Simulation summary

| formula | symmetry | theory | density of states at the Fermi energy [per eV per atom] |
|---|---|---|---|
| Y₃Co₄Si₄ | Immm | r²SCAN | 0.51 |